Calculated properties

When thermal ALD of ScSi on Sc/Si-terminated ScSi(010) (axes c < a < b) from Sc(Me-amd)3, then SiH3Cl (doses: 10 Pa for 2 s then 100 Pa for 10 s, with 5 s purges, Me-amd: N,N'-dimethylacetamidinate) is calculated with a mean-field microkinetic model on optB88-vdW//rev-vdW-DF2 (worse than guessing on published processes) (remark: this model missed its lab check; the model has no silicide that is richer in Si; the model has no sink for the precursor's carbon, so any that stays limits growth; no growth of ScSi, with solid SiC favoured; that may be false, as this functional puts deposition too far uphill), the net GPC (Sc, 100 °C) is 0.00 atoms/nm², the net GPC (Sc, 300 °C) is 0.00 atoms/nm² and the net GPC (Sc, 400 °C) is 0.00 atoms/nm².